Computed values

We ran DFT-r2SCAN on La2GaAl2Pb (P-6m2, no. 187) and found that its volume per atom is 26 A^3/atom.
We ran DFT (LDA) on HfVPt2Se8 (P2/m, no. 10) (in the ferromagnetic phase) and found that its total magnetic moment per atom is 0.1 μB/atom.
When SnB2VO6 (R-3) (-1.6% uniaxial strain along [0001]) is calculated with DFT-r2SCAN, the volume per atom is 11 A^3/atom.
We ran r2SCAN+D3(BJ) on SnCl2O3S2 (P3_121, no. 152) and found that its enthalpy of formation is -0.9 eV atom⁻¹.
When FePt6Au (I4/mmm, no. 139) is calculated with MACE-MPA-0 (machine-learned potential), the Debye temperature Θ_D from the average sound velocity is 253.8 K.
We ran PBEsol+DMFT on Co3Ni4 (I4/mmm, no. 139) and found that its maximum long-time d-shell magnetic moment in the paramagnetic phase is 1.042 μB, its largest equal-time local magnetic moment of any d shell is 1.663 μB and its quasiparticle mass renormalization is 2.309.
When ZrMnNi6 (P4/mmm, no. 123) is calculated with DFT-PBEsol, the shear sound speed (polycrystalline) is 3.185 km s⁻¹ and the Debye temperature Θ_D from the average sound velocity is 466.4 K.
We ran HSE06+D3 on Bi3SbS2Te4 (R3m, no. 160) and found that its lattice constant a is 4.208 Å, its unit-cell edge length c is 60.58 Å, its density ρ is 7.097 g/cc, its mean nearest-neighbour distance is 2.955 Å, its shortest center-to-vertex distance in the Te coordination polyhedron is 3.002 Å and its maximum distance from Te to its first-shell neighbors is 3.239 Å.